At the PET-MAD-S 1.6+D3(BJ) (machine-learned potential) level, ordered K0.75Rb0.25F in Cmmm, no. 65 shows a lowest zone-center optical phonon frequency (negative if imaginary) of 79.01 cm-1. At the DFT (PBEsol) level, IrAgCu3 in Cm (+3.6% biaxial strain in the (001) plane, other dimensions held) shows a density of states within about 0.2 eV of the Fermi energy of 0.594 states/eV per atom, an energy difference ΔE with respect to the unstrained lattice of 44.50 meV per atom and a mean in-plane stress σ_∥ (positive = tensile) of 13.50 GPa. At the DFT-LDA level, B1 scandium monosulfide shows a density of states within about 0.2 eV of the Fermi energy of 0.480 states/eV per atom and an average Fermi velocity of 7.841 10⁵ m/s. According to r²SCAN+rVV10, Sn3O2I2 in C2/m, no. 12 has an electron effective mass of 0.32 m0.